Calculated properties

An O atom (bonded to 1 In, 2 Ga and 1 Zn; 3.08 Å from the defect) at interstitial H (charge -1; as H on metal; nearest metals Zn at 1.8 Å, In at 1.9 Å, Ga at 2.6 Å, Zn at 2.7 Å and Ga at 3.4 Å) in reduced-density amorphous InGaZnO4 (ρ = 5.53 g cm⁻³) was studied in r²SCAN (remark: not checked against measurements; a learned potential made the glass; usually not the lowest form at this charge; without the cell's charged background, about 0.2 eV higher per unit of positive charge; with the core hole its sign may differ), where its O 1s binding energy shift in the initial-state approximation, relative to the O mean in the pristine film equals 0.46 eV and its ΔEB(O 1s, initial state) with respect to the same site in the defect-free cell equals 0.07 eV.
the aqueous cleavage of the Si-O bond of Si(OH)3-OSO2OH (a cluster model of SiO2 in sulfuric acid) by water (associative pathway in pure water, 3 extra explicit H2O) was studied in ωB97M-V/C-PCM//B3LYP-D4 (remark: this method missed its lab check), where its effective activation Gibbs energy at 25 °C (maximum rise above the lowest preceding minimum, reactants included) equals 33.7 kJ mol⁻¹ and its common logarithm of the transition-state theory (TST) rate per bond per second in pure water at 25 °C equals 6.9.